Calculated properties

Cu1 Pd4 Sc5 (P4/mmm, no. 123)
functional: r2SCAN
shear modulus: 39.6 GPa
Young's modulus: 107 GPa
Poisson ratio: 0.35
density: 6.70 g/cm³
hydrostatic bulk modulus: 116 GPa
universal anisotropy index: 0.17

Al5 Ga1 Ni6 (Cmmm, no. 65)
functional: r2SCAN
shear modulus: 78.6 GPa
Young's modulus: 206 GPa
Poisson ratio: 0.31
density: 6.55 g/cm³
hydrostatic bulk modulus: 177 GPa
universal anisotropy index: 2.1

Sc3As2Se (Immm)
functional: r2SCAN
shear modulus: 62.5 GPa
Young's modulus: 152 GPa
Poisson ratio: 0.22
density: 4.92 g/cm³
hydrostatic bulk modulus: 90.5 GPa
universal anisotropy index: 0.38

C4 Ca1 Ni3 O12 (R32, no. 155)
functional: r²SCAN+U
shear modulus: 46.5 GPa
Young's modulus: 124 GPa
Poisson ratio: 0.34
density: 3.80 g/cm³
hydrostatic bulk modulus: 122 GPa
universal anisotropy index: 1.8

Cu5 Sb1 Si1 (P4/mmm, no. 123)
functional: r2SCAN
shear modulus: 45.1 GPa
Young's modulus: 121 GPa
Poisson ratio: 0.34
density: 7.88 g/cm³
hydrostatic bulk modulus: 124 GPa
universal anisotropy index: 0.71

Al1 Co1 Ir1 Ti1 (F-43m, no. 216)
functional: r2SCAN
shear modulus: 108 GPa
Young's modulus: 276 GPa
Poisson ratio: 0.28
density: 10.1 g/cm³
hydrostatic bulk modulus: 210 GPa
universal anisotropy index: 0.45

Ba1 Cu2 Zn1 (R-3m, no. 166)
functional: r2SCAN
shear modulus: 18.8 GPa
Young's modulus: 50.3 GPa
Poisson ratio: 0.34
density: 6.14 g/cm³
hydrostatic bulk modulus: 50.7 GPa
universal anisotropy index: 2.8

Cu2 Hg1 S4 Si1 (Pmn21, no. 31)
functional: r2SCAN
shear modulus: 30.4 GPa
Young's modulus: 80.8 GPa
Poisson ratio: 0.33
density: 5.23 g/cm³
hydrostatic bulk modulus: 79.1 GPa
universal anisotropy index: 0.26
experiment: density 5.2271 g/cm³ (orthorhombic, X-ray density)

Ag2 La2 Sn1 (Immm, no. 71)
functional: r2SCAN
shear modulus: 19.7 GPa
Young's modulus: 53.8 GPa
Poisson ratio: 0.36
density: 7.60 g/cm³
hydrostatic bulk modulus: 64.0 GPa
universal anisotropy index: 0.78

Ag1 Bi1 O1 Se1 (P4/nmm, no. 129)
functional: r2SCAN
shear modulus: 33.1 GPa
Young's modulus: 87.3 GPa
Poisson ratio: 0.32
density: 8.96 g/cm³
hydrostatic bulk modulus: 79.0 GPa
universal anisotropy index: 0.43

Nb4 V1 W5 (P4/mmm, no. 123)
functional: r2SCAN
shear modulus: 70.4 GPa
Young's modulus: 193 GPa
Poisson ratio: 0.37
density: 13.6 g/cm³
hydrostatic bulk modulus: 244 GPa
universal anisotropy index: 0.61

Fe1 Ge2 Y1 (P21/m, no. 11)
functional: r2SCAN
shear modulus: 40.1 GPa
Young's modulus: 105 GPa
Poisson ratio: 0.31
density: 6.59 g/cm³
hydrostatic bulk modulus: 92.9 GPa
universal anisotropy index: 0.39

Ru3 Sc2 Si4 (C2/c, no. 15)
functional: r2SCAN
shear modulus: 102 GPa
Young's modulus: 258 GPa
Poisson ratio: 0.26
density: 6.34 g/cm³
hydrostatic bulk modulus: 181 GPa
universal anisotropy index: 0.12

Rh1 Si2 Ti2 (P4/mbm, no. 127)
functional: r2SCAN
shear modulus: 122 GPa
Young's modulus: 298 GPa
Poisson ratio: 0.23
density: 5.83 g/cm³
hydrostatic bulk modulus: 180 GPa
universal anisotropy index: 0.11

Cu1 Ga6 Ru5 (Immm, no. 71)
functional: r2SCAN
shear modulus: 93.5 GPa
Young's modulus: 244 GPa
Poisson ratio: 0.30
density: 10.2 g/cm³
hydrostatic bulk modulus: 207 GPa
universal anisotropy index: 0.08

Au6 Pd3 Ti2 (C2/m, no. 12)
functional: r2SCAN
shear modulus: 53.2 GPa
Young's modulus: 145 GPa
Poisson ratio: 0.36
density: 14.9 g/cm³
hydrostatic bulk modulus: 172 GPa
universal anisotropy index: 1.1